As_N in wurtzite aluminum nitride (1 × 10²⁰ cm⁻³ defects in the +1 charge state, 1 unpaired electron each, excluding scattering by free carriers) was studied in r2SCAN + T-matrix and Boltzmann transport (remark: this method missed its lab check on dopants that give free carriers; the defect's scattering is probably a little low; leaves out scattering by the defect's spin or reorientation), where its mean phonon-defect scattering rate from the force-constant change alone (2 THz) equals 4.7 ns⁻¹, its mean phonon-defect scattering rate from the force-constant change alone (3 THz) equals 33 ns⁻¹, its mean phonon-defect scattering rate from the force-constant change alone (4 THz) equals 160 ns⁻¹, its mean phonon-defect scattering rate from the force-constant change alone (6 THz) equals 230 ns⁻¹, its mean phonon-defect scattering rate from the force-constant change alone (8 THz) equals 160 ns⁻¹ and its mean phonon-defect scattering rate from the force-constant change alone (12 THz) equals 160 ns⁻¹. Nb_Ge in zinc-blende GeSi in No. 216 (ordered structure, charge state +1, off-center Nb, free-carrier scattering neglected, defect concentration 1 × 10²⁰ cm⁻³) was studied in PBEsol (partly with r2SCAN force constants) + T-matrix and Boltzmann transport (remark: the same calculation in r2SCAN missed its lab check on dopants that give free carriers; from a small supercell, whose images affect the defect strongly; the real, disordered material conducts heat much less well), where its mean phonon-defect scattering rate from the force-constant change alone (0.5 THz) equals 0.044 ns⁻¹, its mean phonon-defect scattering rate from the force-constant change alone (1 THz) equals 0.76 ns⁻¹, its mean phonon-defect scattering rate from the force-constant change alone (1.5 THz) equals 4.9 ns⁻¹, its mean phonon-defect scattering rate from the force-constant change alone (2 THz) equals 39 ns⁻¹, its mean phonon-defect scattering rate from the force-constant change alone (3 THz) equals 81 ns⁻¹ and its mean phonon-defect scattering rate from the force-constant change alone (4 THz) equals 77 ns⁻¹. Cu on Ga's site in zinc-blende GaAs in F-43m (charge -2, no free-carrier scattering, 1e20 defects/cm³) was studied in PBEsol (partly with r2SCAN force constants) + T-matrix and Boltzmann transport (remark: the same calculation in r2SCAN missed its lab check on dopants that give free carriers; the defect's scattering is probably a little low; the change in the bonds probably reaches beyond the atoms calculated), where its mean phonon-defect scattering rate from the force-constant change alone (0.5 THz) equals 0.013 ns⁻¹, its mean phonon-defect scattering rate from the force-constant change alone (1 THz) equals 0.29 ns⁻¹, its mean phonon-defect scattering rate from the force-constant change alone (1.5 THz) equals 3.5 ns⁻¹, its mean phonon-defect scattering rate from the force-constant change alone (2 THz) equals 16 ns⁻¹, its mean phonon-defect scattering rate from the force-constant change alone (3 THz) equals 33 ns⁻¹ and its mean phonon-defect scattering rate from the force-constant change alone (4 THz) equals 2.3 ns⁻¹. F_i in indium gallium zinc oxide in No. 160 (ordered cell, defect charge -1, defect density 1e20 cm⁻³, scattering by free carriers not included) was studied in HSE06 (partly with r2SCAN force constants) + T-matrix and Boltzmann transport (remark: the same calculation in r2SCAN missed its lab check on dopants that give free carriers; the defect's scattering is probably a little low; the real, disordered material conducts heat much less well), where its mean phonon-defect scattering rate from the force-constant change alone (0.5 THz) equals 0.024 ns⁻¹, its mean phonon-defect scattering rate from the force-constant change alone (1 THz) equals 0.38 ns⁻¹, its mean phonon-defect scattering rate from the force-constant change alone (1.5 THz) equals 1.9 ns⁻¹, its mean phonon-defect scattering rate from the force-constant change alone (2 THz) equals 8.2 ns⁻¹, its mean phonon-defect scattering rate from the force-constant change alone (3 THz) equals 49 ns⁻¹ and its mean phonon-defect scattering rate from the force-constant change alone (4 THz) equals 42 ns⁻¹. Within r2SCAN + T-matrix and Boltzmann transport, Sn on Zr's site in monoclinic ZrO2 in P21/c (neutral, 1e20 defects/cm³) (remark: this method missed its lab check; the host's anharmonic force constants fit less well than usual) is found to have a mean phonon-defect scattering rate from the force-constant change alone (1.5 THz) of 1.7 ns⁻¹, a mean phonon-defect scattering rate from the force-constant change alone (2 THz) of 6.5 ns⁻¹, a mean phonon-defect scattering rate from the force-constant change alone (3 THz) of 48 ns⁻¹, a mean phonon-defect scattering rate from the force-constant change alone (4 THz) of 30 ns⁻¹, a mean phonon-defect scattering rate from the force-constant change alone (6 THz) of 22 ns⁻¹ and a mean phonon-defect scattering rate from the force-constant change alone (8 THz) of 33 ns⁻¹. Fe_Ga in hexagonal gallium nitride (defect conc. 1E20/cm3, q = +1, 4 unpaired e⁻, excl. free-carrier scattering) was studied in PBEsol (partly with r2SCAN force constants) + T-matrix and Boltzmann transport (remark: the same calculation in r2SCAN missed its lab check on dopants that give free carriers; the defect's scattering is probably a little low; leaves out scattering by the defect's spin or reorientation; from a small supercell, whose images affect the defect strongly; sensitive to a small gap between the defect's levels), where its mean phonon-defect scattering rate from the force-constant change alone (1 THz) equals 0.25 ns⁻¹, its mean phonon-defect scattering rate from the force-constant change alone (1.5 THz) equals 1.4 ns⁻¹, its mean phonon-defect scattering rate from the force-constant change alone (2 THz) equals 4.5 ns⁻¹, its mean phonon-defect scattering rate from the force-constant change alone (3 THz) equals 22 ns⁻¹, its mean phonon-defect scattering rate from the force-constant change alone (4 THz) equals 52 ns⁻¹ and its mean phonon-defect scattering rate from the force-constant change alone (6 THz) equals 45 ns⁻¹. Within HSE06 (partly with r2SCAN force constants) + T-matrix and Boltzmann transport, a vanadium substitutional on hafnium in m-hafnium oxide (charge state +1, free-carrier scattering neglected, defect concentration 1 × 10²⁰ cm⁻³) (remark: the same calculation in r2SCAN missed its lab check on dopants that give free carriers; the defect's scattering is probably a little low; the host's anharmonic force constants fit less well than usual) is found to have a mean phonon-defect scattering rate from the force-constant change alone (1.5 THz) of 42 ns⁻¹, a mean phonon-defect scattering rate from the force-constant change alone (2 THz) of 95 ns⁻¹, a mean phonon-defect scattering rate from the force-constant change alone (3 THz) of 88 ns⁻¹, a mean phonon-defect scattering rate from the force-constant change alone (4 THz) of 77 ns⁻¹, a mean phonon-defect scattering rate from the force-constant change alone (6 THz) of 86 ns⁻¹ and a mean phonon-defect scattering rate from the force-constant change alone (8 THz) of 110 ns⁻¹. Within PBEsol (partly with r2SCAN force constants) + T-matrix and Boltzmann transport, Na_i in cubic boron arsenide (charge state +1, free-carrier scattering neglected, defect concentration 1 × 10²⁰ cm⁻³) (remark: the same calculation in r2SCAN missed its lab check on dopants that give free carriers) is found to have a mean phonon-defect scattering rate from the force-constant change alone (1.5 THz) of 0.14 ns⁻¹, a mean phonon-defect scattering rate from the force-constant change alone (2 THz) of 0.46 ns⁻¹, a mean phonon-defect scattering rate from the force-constant change alone (3 THz) of 2.9 ns⁻¹, a mean phonon-defect scattering rate from the force-constant change alone (4 THz) of 20 ns⁻¹, a mean phonon-defect scattering rate from the force-constant change alone (6 THz) of 93 ns⁻¹ and a mean phonon-defect scattering rate from the force-constant change alone (8 THz) of 75 ns⁻¹. As_B in zinc-blende boron phosphide in No. 216 (charge state +2, free-carrier scattering neglected, defect concentration 1 × 10²⁰ cm⁻³) was studied in PBEsol (partly with r2SCAN force constants) + T-matrix and Boltzmann transport (remark: the same calculation in r2SCAN missed its lab check on dopants that give free carriers; from a small supercell, whose images affect the defect strongly), where its mean phonon-defect scattering rate from the force-constant change alone (1.5 THz) equals 0.013 ns⁻¹, its mean phonon-defect scattering rate from the force-constant change alone (2 THz) equals 0.045 ns⁻¹, its mean phonon-defect scattering rate from the force-constant change alone (3 THz) equals 0.27 ns⁻¹, its mean phonon-defect scattering rate from the force-constant change alone (4 THz) equals 1.1 ns⁻¹, its mean phonon-defect scattering rate from the force-constant change alone (6 THz) equals 19 ns⁻¹ and its mean phonon-defect scattering rate from the force-constant change alone (8 THz) equals 72 ns⁻¹. Within r2SCAN + T-matrix and Boltzmann transport, Sb on Al's site in zinc-blende AlP in F-43m (neutral, 1e20 defects/cm³) (remark: this method missed its lab check) is found to have a mean phonon-defect scattering rate from the force-constant change alone (1 THz) of 4.7 ns⁻¹, a mean phonon-defect scattering rate from the force-constant change alone (1.5 THz) of 71 ns⁻¹, a mean phonon-defect scattering rate from the force-constant change alone (2 THz) of 740 ns⁻¹, a mean phonon-defect scattering rate from the force-constant change alone (3 THz) of 120 ns⁻¹, a mean phonon-defect scattering rate from the force-constant change alone (4 THz) of 110 ns⁻¹ and a mean phonon-defect scattering rate from the force-constant change alone (6 THz) of 63 ns⁻¹. Within PBEsol (partly with r2SCAN force constants) + T-matrix and Boltzmann transport, Si on Sb's site in zinc-blende GaSb in F-43m (charge -1, no free-carrier scattering, 1e20 defects/cm³) (remark: the same calculation in r2SCAN missed its lab check on dopants that give free carriers; the defect's scattering is probably a little low; the host's gap nearly or wholly closes in this functional) is found to have a mean phonon-defect scattering rate from the force-constant change alone (0.5 THz) of 0.0030 ns⁻¹, a mean phonon-defect scattering rate from the force-constant change alone (1 THz) of 0.18 ns⁻¹, a mean phonon-defect scattering rate from the force-constant change alone (1.5 THz) of 5.4 ns⁻¹, a mean phonon-defect scattering rate from the force-constant change alone (2 THz) of 5.2 ns⁻¹ and a mean phonon-defect scattering rate from the force-constant change alone (3 THz) of 0.50 ns⁻¹. Within PBEsol (partly with r2SCAN force constants) + T-matrix and Boltzmann transport, As_O in c-indium oxide (q = +1, As relaxed off-site, no electron–phonon scattering, defect density 1e20 cm⁻³) (remark: the same calculation in r2SCAN missed its lab check on dopants that give free carriers; the defect's scattering is probably a little low) is found to have a mean phonon-defect scattering rate from the force-constant change alone (0.5 THz) of 0.18 ns⁻¹, a mean phonon-defect scattering rate from the force-constant change alone (1 THz) of 3.3 ns⁻¹, a mean phonon-defect scattering rate from the force-constant change alone (1.5 THz) of 24 ns⁻¹, a mean phonon-defect scattering rate from the force-constant change alone (2 THz) of 97 ns⁻¹, a mean phonon-defect scattering rate from the force-constant change alone (3 THz) of 110 ns⁻¹ and a mean phonon-defect scattering rate from the force-constant change alone (4 THz) of 92 ns⁻¹.